Ca2MnO3(PO4) [Cm, monoclinic] | r2SCAN+U | mean field temperature 4.2 K | Curie Weiss temperature -1.9 K | magnon bandwidth 1.4 meV | fastest magnon speed 0.69 km/s | slowest magnon speed 0.05 km/s
CsNiHfS3 [P-1] | r²SCAN | mean field temperature 611 K | Curie Weiss temperature 403 K | magnon bandwidth 687 meV | fastest magnon speed 40 km/s | slowest magnon speed 2.2 km/s